DFT results

optB88-vdW on rev-vdW-DF2 geometries gives an ordered monolayer of the alkyne C12H5F17 (R-C≡CH → RCC* + ½ H2, R = 1H,1H,2H,2H-perfluorodecyl) on bare Ni(111) (3.21 molecules per nm², 1 per cell) (remark: not checked against measurements; uncertain by about 0.2 μB) a change in spin moment of the ferromagnetic slab upon adsorption of -1.3 μB per molecule.